compound, system, theory, remark, result
OH-terminated amorphous SiO2 (4.1 OH nm⁻²), "reaction [C5H8O2]H* + RuO4 → [C5H8O2]ORuO2(OH)* at a full inhibitor layer of pivalic acid (bound by tBuCOOH + OH* → C5H9O2* + H2O; 2.8 per nm²), less one molecule per cell,, 1.45 nm² supercell, gas pressure 10 Pa", transition-state theory on HSE06-D3(BJ)//r²SCAN+rVV10, not checked against measurements; its electronic state is in doubt; one patch of a glass that a learned potential made; the slab has a lower form; with estimated vibrations, "log10 of the net rate per site in s⁻¹ at 150 °C, ignoring competing reactions -8.2; log10 of the net rate per site in s⁻¹ at 250 °C, ignoring competing reactions -6.5; log10 of the net rate per site in s⁻¹ at 350 °C, ignoring competing reactions -5.3"
bare Cu(111), "reaction [C4H9S]* + Ta(NMe2)5 → NMe2* + [C4H9S]Ta(NMe2)4 (Ta(NMe2)5 = pentakis(dimethylamido)tantalum) at a full inhibitor layer of butanethiol (bound by BuSH → C4H9S* + ½ H2; 6.1 per nm²), 1.48 nm² cell, gas at 10 Pa", transition-state theory on rev-vdW-DF2//r²SCAN+rVV10, "not checked against measurements; a surface atom is drawn up, over an unknown barrier; an inhibitor lifts off the surface, over an unknown barrier; from a constrained structure, not a true saddle; includes a rearrangement of the surface; the final products' energy is unknown; the top may be a constrained point on the way into the layer; with estimated vibrations", "log10 of the net rate per site in s⁻¹ at 150 °C, ignoring competing reactions -30.9; log10 of the net rate per site in s⁻¹ at 250 °C, ignoring competing reactions -25.3; log10 of the net rate per site in s⁻¹ at 350 °C, ignoring competing reactions -21.5"
bare ruthenium(0001), "reaction Ru(tmm)(CO)3 → Ru(tmm)(CO)2* + CO* (Ru(tmm)(CO)3 = tricarbonyl(trimethylenemethane)ruthenium) at a full inhibitor layer of iodoethane (bound by EtI → C2H4* + I* + ½ H2; 2.5 per nm²), less one molecule per cell,, 1.57 nm² supercell, gas pressure 10 Pa", transition-state theory on optB88-vdW//r²SCAN+rVV10, "not checked against measurements; from a constrained structure, not a true saddle; the inhibitors move aside, over an unknown barrier; the product can fall back, so it assumes a further step that takes 1 s; with estimated vibrations", "log10 of the net rate per site in s⁻¹ at 150 °C, ignoring competing reactions -1.8; log10 of the net rate per site in s⁻¹ at 250 °C, ignoring competing reactions -1.5; log10 of the net rate per site in s⁻¹ at 350 °C, ignoring competing reactions -1.2"
amorphous Al2O3 with 7.2 OH per nm², "reaction GeH4 → GeH3* + H* (with the H going to the surface's O), 1.11 nm² cell, gas at 10 Pa", transition-state theory on HSE06-D3(BJ)//r²SCAN+rVV10, "r2SCAN+rVV10 missed its lab check on sticking probabilities; includes a surface proton's move; one patch of a glass that a learned potential made; the product can fall back, so it assumes a further step that takes 1 s; the slab has a lower form; with estimated vibrations", "log10 of the net rate per site in s⁻¹ at 150 °C, ignoring competing reactions -12.5; log10 of the net rate per site in s⁻¹ at 250 °C, ignoring competing reactions -12.4; log10 of the net rate per site in s⁻¹ at 350 °C, ignoring competing reactions -12.2; log10 of the net rate per site in s⁻¹ at 450 °C, ignoring competing reactions -12.1"
clean TiN(100) surface, "reaction [C2F3O2]* + MoO2Cl2 → Cl* + [C2F3O2]MoO2Cl* at a full inhibitor layer of CF3COOH (bound by CF3COOH → C2O2F3* + ½ H2; 5.6 per nm²), 1.78 nm² supercell, gas pressure 10 Pa", transition-state theory on r²SCAN+rVV10, "not checked against measurements; from a constrained structure, not a true saddle; the final products' energy is unknown; with estimated vibrations", "log10 of the net rate per site in s⁻¹ at 250 °C, ignoring competing reactions -30.9; log10 of the net rate per site in s⁻¹ at 400 °C, ignoring competing reactions -24.5; log10 of the net rate per site in s⁻¹ at 550 °C, ignoring competing reactions -20.4"
amorphous Si3N4 with surface densities of 4.3 NH2 and 4.3 NH per nm², "reaction N-H* + SiMe3(OMe) → N-SiMe3* + MeOH (SiMe3(OMe) = methoxytrimethylsilane), 1.16 nm² supercell, gas pressure 10 Pa", transition-state theory on r²SCAN+rVV10, this method missed its lab check on sticking probabilities; a higher saddle may lie on the way; its edge-sharing tetrahedra may be unusually reactive; one patch of a glass that a learned potential made; the slab has a lower form, "log10 of the net rate per site in s⁻¹ at 150 °C, ignoring competing reactions -11.7; log10 of the net rate per site in s⁻¹ at 250 °C, ignoring competing reactions -10.1; log10 of the net rate per site in s⁻¹ at 350 °C, ignoring competing reactions -8.9; log10 of the net rate per site in s⁻¹ at 450 °C, ignoring competing reactions -8.1"
bare tungsten(110), "reaction Hf(NMe2)4 → Hf(NMe2)3* + NMe2* (Hf(NMe2)4 = tetrakis(dimethylamido)hafnium) at a full inhibitor layer of pyridine (bound by pyridine → C5H4N* + ½ H2; 4.7 per nm²), less one molecule per cell,, 1.48 nm² supercell, gas pressure 10 Pa", transition-state theory on rev-vdW-DF2//r²SCAN+rVV10, "not checked against measurements; the inhibitors move aside, over an unknown barrier; the product can fall back, so it assumes a further step that takes 1 s; with estimated vibrations", "log10 of the net rate per site in s⁻¹ at 150 °C, ignoring competing reactions -29.8; log10 of the net rate per site in s⁻¹ at 250 °C, ignoring competing reactions -25.5; log10 of the net rate per site in s⁻¹ at 350 °C, ignoring competing reactions -23.5"
OH-terminated amorphous HfO2 (6.7 OH nm⁻²), "reaction Hf(NMe2)4 → HfC8H24N4(H)* (in which the surface's O-H bond parts, with what it took from the surface in brackets; Hf(NMe2)4 = tetrakis(dimethylamido)hafnium) at a full inhibitor layer of trimethoxy(propyl)silane (bound by Si(nPr)(OMe)3 + H* → SiC5H13O2* + CH4O; 2.5 per nm²), less one molecule per cell,, 1.19 nm² supercell, gas pressure 10 Pa", transition-state theory on HSE06-D3(BJ)//r²SCAN+rVV10, "not checked against measurements; one patch of a glass that a learned potential made; the product can fall back, so it assumes a further step that takes 1 s; with estimated vibrations", "log10 of the net rate per site in s⁻¹ at 150 °C, ignoring competing reactions -12.1; log10 of the net rate per site in s⁻¹ at 250 °C, ignoring competing reactions -13.8; log10 of the net rate per site in s⁻¹ at 350 °C, ignoring competing reactions -14.9"